First-principles data

| Formula | Symmetry | System | Method | Substitutional energy [eV] |
|---|---|---|---|---|
| BiBa4Se2 | I4_1/amd, tetragonal | P_Se center, site fraction 1/8 | HSE06 | 1.15 |
| Cu3Au-type Ir3Ti | - | Lu_Ti center, site fraction 1/8 | r2SCAN | 1.11 |